First-principles data

| formula | case | functional | remark | thermodynamic threshold energy at 0 K [eV] |
|---|---|---|---|---|
| gas-phase dissociative ionization e⁻ + Ru(allyl)Br → Ru(allyl)⁺ + Br + 2 e⁻ | - | PBE0-D3(BJ)//ωB97X-D3(BJ) | not checked against measurements | 10.18 |
| gas-phase dissociative electron attachment e⁻ + WEtCl5 → WCl5 + C2H5⁻ | - | r2SCAN-D4//ωB97X-D3(BJ) | not checked against measurements | 1.36 |
| gas-phase EI fragmentation C3F3 + e⁻ → [CFCCF]⁺ + F + 2e⁻ | parent molecule: trifluoropropargyl radical | CCSD(T)//ωB97X-D3(BJ) | not checked against measurements | 13.63 |
| gas-phase Ge(NCO)3⁺ production via e⁻ + Ge(NCO)4 → Ge(NCO)3⁺ + NCO + 2e⁻ | - | B2GP-PLYP-D3(BJ)//ωB97X-D3(BJ) | not checked against measurements | 12.32 |
| gas-phase dissociative electron attachment e⁻ + AlBr3(PMe3) → AlBr2(PMe3) + Br⁻ | - | B2GP-PLYP-D3(BJ)//ωB97X-D3(BJ) | not checked against measurements | 1.31 |
| gas-phase dissociative ionization e⁻ + Co(MeCp)H → Co(MeCp)⁺ + H + 2 e⁻ | - | PBE0-D3(BJ)//ωB97X-D3(BJ) | not checked against measurements | 9.44 |
| the gas-phase dissociative ionization e⁻ + TaBr2 → TaBr⁺ + Br + 2 e⁻ | - | r2SCAN-D4//ωB97X-D3(BJ) | not checked against measurements; a ground state's spin is unsure | 11.87 |
| gas-phase dissociative ionization e⁻ + ZrCp(NMe2)2 → Zr(NMe2)2⁺ + Cp + 2 e⁻ | - | PBE0-D3(BJ)//ωB97X-D3(BJ) | not checked against measurements | 9.80 |
| the gas-phase ion-pair formation e⁻ + 4-NCC6H4NH2 → C6H6N⁺ (SMILES Nc1cc[c]cc1) + CN⁻ + e⁻ | parent molecule: 4-aminobenzonitrile | ωB97M-V//ωB97X-D3(BJ) | not checked against measurements | 9.56 |
| capture of a free electron by vapor-phase BH(OH) with dissociation to BH⁻ + OH | - | r2SCAN-D4//ωB97X-D3(BJ) | not checked against measurements | 5.45 |
| V⁻ + OH channel in DEA to V(OH) in the gas phase | - | ωB97M-V//ωB97X-D3(BJ) | not checked against measurements | 3.84 |
| electron-impact dissociative attachment of SBr2 gas forming SBr and Br⁻ | - | B2GP-PLYP-D3(BJ)//ωB97X-D3(BJ) | not checked against measurements | -1.24 |
| electron-impact dissociative attachment of CrO2F gas forming CrOF and O⁻ | - | CCSD(T)//ωB97X-D3(BJ) | not checked against measurements; some of this molecule's thresholds have a large triples correction; spin-contaminated | 3.39 |
| gas-phase EI fragmentation WO2(OH)2 + e⁻ → [WO(OH)2]⁺ + O + 2e⁻ | - | r2SCAN-D4//ωB97X-D3(BJ) | not checked against measurements | 15.03 |
| gas-phase ion-pair formation e⁻ + CoCl2(OMe2) → CoCl2⁻ + Me2O⁺ + e⁻ | - | B2GP-PLYP-D3(BJ)//ωB97X-D3(BJ) | not checked against measurements; spin-contaminated | 8.07 |
| reaction SeBr(NH2)(g) + e⁻ → Se(NH2)⁻(g) + Br(g) | - | PBE0-D3(BJ)//ωB97X-D3(BJ) | not checked against measurements | 0.90 |